First-principles data

Mg7Be16N15 (P-31m)
functional: HSE06
calculated band-gap energy: 2.28 eV

PbCdI₄ (P2₁/c)
functional: HSE06
calculated band-gap energy: 3.45 eV

K₄Mo₁₄N₂₁ (P6̄)
functional: r²SCAN
density: 6.15 g/cm3
energy relative to competing phases: 46 meV atom⁻¹
cohesive energy E_c: 5.21 eV per atom
D(E_F): 0.33 per eV per atom

LiTi3O2 (P63/mmc)
functional: r²SCAN
remark: the magnetic order is undecided
largest site-resolved magnetic moment: 0.08 μ_B
magnetization: 0.06 T
magnitude of the spin polarisation P at the Fermi energy: 29 %
energy change from FM to the most stable non-FM ordering: 1 meV per magnetic atom